{"formula": "Cs3LaLu2S6", "sg": "C2/m", "xc": "DFT (PBEsol)", "mean separation ⟨d⟩ between lutetium and its 6 closest neighbors [Å]": 2.708, "mean separation ⟨d⟩ between lanthanum and its 6 closest neighbors [Å]": 2.863}
{"formula": "LuScTa₂O₈", "sg": "Cm", "xc": "r2SCAN meta-GGA", "mean separation ⟨d⟩ between lutetium and its 6 closest neighbors [Å]": 2.204, "mean separation ⟨d⟩ between scandium and its 6 closest neighbors [Å]": 2.145}
{"formula": "LuSc3Ga2Al2O12", "sg": "R3", "xc": "DFT (PBE)", "remark": "doubtful", "mean separation ⟨d⟩ between lutetium and its 6 closest neighbors [Å]": 2.240}